DFT results

| crystal | case | functional | remark | intrinsic coercive field for forward switching, from the steepest slope of the energy path [MV/cm] | backward-switching intrinsic Ec, from the steepest gradient of the energy–polarization path [MV/cm] |
|---|---|---|---|---|---|
| wurtzite ZnO doped with 16.7% Mg on the cation sites | ε = -2% (biaxial), (0001) film, Zn40Mg8O48 SQS supercell, collective wurtzite-to-wurtzite inversion via the layered-hexagonal geometry | DFT (r2SCAN) | the same calculation in r2SCAN+rVV10 missed its lab check; real films switch at far lower fields | 39.0 | 38.8 |
| O-deficient orthorhombic Pca2_1 HfO2 with uncompensated vacancies on 1.56% of the O sites | (001) film at +2% biaxial strain, Hf32O63 cell, uniform polarization reversal with oxygen crossing the cation planes, through Pbcm | DFT (LDA) | the same calculation in r2SCAN+rVV10 missed its lab check; real films switch at far lower fields | 15.6 | 15.7 |
| polar orthorhombic HfO2 (space group Pca2_1) with 3.12% of the cations replaced by Al and 3.12% by Ta | σ = 0, Hf30AlTaO64 SQS (one configuration), homogeneous P reversal through Pbcm, O anions traversing the metal planes | DFT (PBEsol) | the same calculation in r2SCAN+rVV10 missed its lab check; real films switch at far lower fields | 16.7 | 16.1 |
| polar orthorhombic (Pca21) Hf0.5Zr0.5O2 with Sc on 6.25% of the cation sites and compensating vacancies on 1.56% of the O sites | (001) film at -1% biaxial strain, one quasi-random Hf15Zr15Sc2O63 cell, uniform polarization reversal with the polar and spacer layers swapping roles | DFT (LDA) | the same calculation in r2SCAN+rVV10 missed its lab check; real films switch at far lower fields | 10.6 | 10.0 |
| wurtzite GaN doped with 16.7% Y on the cation sites | fully relaxed, one Ga40Y8N48 SQS, uniform switching through the layered hexagonal (P6_3/mmc) structure | DFT (PBEsol) | the same calculation in r2SCAN+rVV10 missed its lab check; real films switch at far lower fields | 29.0 | 29.0 |
| HfO2 (Pca2₁) | stress-free, uniform polarization reversal with oxygen crossing the cation planes, through Pbcm | DFT (r2SCAN) | the same calculation in r2SCAN+rVV10 missed its lab check; real films switch at far lower fields | 18.4 | 18.4 |
| wurtzite Al0.67Sc0.33N with La on 8.33% of the cation sites | stress-free, one quasi-random Al28Sc16La4N48 cell, uniform polarization reversal through the layered hexagonal structure | r²SCAN+rVV10 | this method missed its lab check; real films switch at far lower fields | 19.5 | 20.8 |
| wurtzite Ga0.75Sc0.25N doped with 2.08% In on the cation sites | fully relaxed, one Ga35Sc12InN48 SQS, uniform switching through the layered hexagonal (P6_3/mmc) structure | DFT (LDA) | the same calculation in r2SCAN+rVV10 missed its lab check; real films switch at far lower fields | 24.2 | 24.0 |
| cerium-doped ZrO2 in the polar Pca2_1 phase, Ce on 6.25% of cation sites | (111) epitaxial film, biaxial strain of -2%, alloy modelled by one Zr30Ce2O64 SQS, spatially uniform switching by oxygen transit through the metal planes, via Pbcm | DFT (PBEsol) | the same calculation in r2SCAN+rVV10 missed its lab check; real films switch at far lower fields | 14.7 | 13.9 |
| germanium-doped ZrO2 in the polar Pca2_1 phase, Ge on 6.25% of cation sites | ε = -2% (biaxial), (111) film, Zr30Ge2O64 SQS supercell, uniform P reversal, spacer and polar layers trading places | DFT (PBEsol) | the same calculation in r2SCAN+rVV10 missed its lab check; probably an upper bound; real films switch at far lower fields | 6.8 | 7.0 |
| silicon-doped ZrO2 in the polar Pca2_1 phase, Si on 6.25% of cation sites | ε = -3% (biaxial), (001) film, Zr30Si2O64 SQS supercell, uniform P reversal, spacer and polar layers trading places | DFT (r2SCAN) | the same calculation in r2SCAN+rVV10 missed its lab check; real films switch at far lower fields | 14.2 | 14.1 |
| wurtzite AlN with Zn on 8.33% of the cation sites and O on 8.33% of the anion sites | stress-free, one quasi-random Al44Zn4N44O4 cell, uniform polarization reversal through the layered hexagonal structure | DFT (r2SCAN) | the same calculation in r2SCAN+rVV10 missed its lab check; real films switch at far lower fields | 31.8 | 30.6 |
| polar orthorhombic (Pca21) HfO2 with Al on 12.5% of the cation sites and compensating vacancies on 3.12% of the O sites, with the dopants filling adjacent cation planes in turn, normal to the polar phase's a axis | stress-free, Hf28Al4O62 cell, uniform polarization reversal with the polar and spacer layers swapping roles | r²SCAN+rVV10 | this method missed its lab check; real films switch at far lower fields | 10.1 | 7.4 |
| wurtzite GaN doped with 33.3% In on the cation sites | ε = -2% (biaxial), (0001) film, Ga32In16N48 SQS supercell, collective wurtzite-to-wurtzite inversion via the layered-hexagonal geometry | DFT (LDA) | the same calculation in r2SCAN+rVV10 missed its lab check; real films switch at far lower fields | 51.9 | 52.5 |
| HfO2:Nd (Pca2₁, 6.25% cation-site substitution, 1.56% of O sites vacant for charge balance) | σ = 0, Hf30Nd2O63 SQS (one configuration), homogeneous P reversal through Pbcm, O anions traversing the metal planes | r²SCAN+rVV10 | this method missed its lab check; real films switch at far lower fields | 18.1 | 17.6 |
| wurtzite AlN doped with 41.7% Sc on the cation sites | ε = +2% (biaxial), (0001) film, Al28Sc20N48 SQS supercell, collective wurtzite-to-wurtzite inversion via the layered-hexagonal geometry | DFT (LDA) | the same calculation in r2SCAN+rVV10 missed its lab check; real films switch at far lower fields | 3.2 | 3.4 |
| polar orthorhombic (Pca21) HfO2 with Ta on 12.5% of the cation sites and compensating vacancies on 3.12% of the cation sites | stress-free, one quasi-random Hf27Ta4O64 cell, uniform polarization reversal through the tetragonal structure | DFT (r2SCAN) | the same calculation in r2SCAN+rVV10 missed its lab check; the tetragonal structure is distorted; real films switch at far lower fields | 12.2 | 12.2 |
| Ce-doped o-ZrO2 (Pca2₁) at 12.5% of the cation sites, with the dopants layered in successive adjacent cation planes perpendicular to b | no applied stress, Zr28Ce4O64 supercell, polarization reversed uniformly by way of the tetragonal phase | DFT (LDA) | the same calculation in r2SCAN+rVV10 missed its lab check; real films switch at far lower fields | 7.6 | 7.6 |
| Hf0.5Zr0.5O2:Ga (Pca2₁, 6.25% cation-site substitution, 1.56% of O sites vacant for charge balance) | (001) epitaxial film, biaxial strain of -3%, alloy modelled by one Hf15Zr15Ga2O63 SQS, spatially uniform switching by oxygen transit through the metal planes, via Pbcm | DFT (PBEsol) | the same calculation in r2SCAN+rVV10 missed its lab check; real films switch at far lower fields | 13.4 | 12.9 |
| polar orthorhombic (space group No. 29, Pca2_1) Hf0.5Zr0.5O2 containing W on 6.25% of cation sites and compensating cation-site vacancies on 3.12% of cation sites | σ = 0, Zr15Hf14W2O64 SQS (one configuration), homogeneous P reversal through Pbcm, O anions traversing the metal planes | r²SCAN+rVV10 | this method missed its lab check; real films switch at far lower fields | 16.6 | 20.9 |
| polar orthorhombic (Pca21) Hf0.5Zr0.5O2 | (001) film at +1% biaxial strain, one quasi-random Hf16Zr16O64 cell, uniform polarization reversal with oxygen crossing the cation planes, through Pbcm | DFT (PBEsol) | the same calculation in r2SCAN+rVV10 missed its lab check; real films switch at far lower fields | 15.9 | 15.9 |
| Hf0.5Zr0.5O2:Pb (Pca2₁, 3.12% cation-site substitution, 1.56% of O sites vacant for charge balance) | fully relaxed at zero stress, one Zr16Hf15PbO63 special quasirandom structure, uniform switching path that exchanges the polar and spacer layers | r²SCAN+rVV10 | this method missed its lab check; another path to the same state is lower; real films switch at far lower fields | 15.7 | 13.4 |
| Hf0.5Zr0.5O2:Ca (Pca2₁, 3.12% cation-site substitution, 1.56% of O sites vacant for charge balance) | (111) epitaxial film, biaxial strain of -2%, alloy modelled by one Zr16Hf15CaO63 SQS, spatially uniform switching by oxygen transit through the metal planes, via Pbcm | DFT (PBEsol) | the same calculation in r2SCAN+rVV10 missed its lab check; real films switch at far lower fields | 16.7 | 19.6 |
| Pca2₁ HfO2 with Ce on 12.5% of cation sites, the dopants filling neighbouring cation planes one after another along a | no applied stress, Hf28Ce4O64 supercell, polarization reversed uniformly by way of the tetragonal phase | DFT (LDA) | the same calculation in r2SCAN+rVV10 missed its lab check; the tetragonal structure is no minimum here, so the path may pass by others; real films switch at far lower fields | 12.6 | 12.8 |